GW (G0W0@r2SCAN) gives monoclinic C₂H₄N₂S₂ (P2₁/c) (P = 1 GPa) a calculated band-gap energy of 4.05 eV. GW (G0W0@PBE) predicts that cubic manganese monosilicide (Pm3̄m) has a calculated band-gap energy of 0.00 eV. In experiments on MnSi (P213), the band gap is 0 eV (a metal, no gap).